Calculated properties

MoW2Se3STe2 (space group P1), ordering with Cm symmetry, 17% of pairs unlike by rev-vdW-DF2 => atomic volume 22.1 Å3/atom
Ti2NbAl9 (space group C2/m), +3% biaxial strain in the (001) plane by TPSS => D(E) averaged from about 0.4 eV below to about 0.4 eV above E_F 0.349 states/eV per atom